Calculated properties

BaAg2In2 (P4/nmm), (100) surface, 7.2 Å film; WC (remark: doubtful: the cells may differ in a second way, such as a distortion that only some of them made, so their differences needn't come from the stated change); electron work function 2.90 eV
Ca2Rh3Pt (R-3m), Ag substituting for Rh, 1 in 12; HSE06; average DOS within approximately ±0.4 eV of the Fermi level 0.417 states/eV per atom
Ni5InTe (P4/mmm), neutral Te vacancy, 28-atom cell; HSE06; average DOS within approximately ±0.4 eV of the Fermi level 0.455 states/eV per atom
La2Ir4CuP3 (P-4m2), As on the P site (AsP) (5-fold site), site fraction 1/9; PBEsol; substitutional energy 0.69 eV